According to r2SCAN+rVV10, CoMn3Sb5 (P63mc, No. 186) has a volume per atom of 21.2 Å³/atom.
At the r2SCAN+rVV10 level, O6SiSn2 (Pnma, No. 62) shows a volume per atom of 11.6 Å³/atom.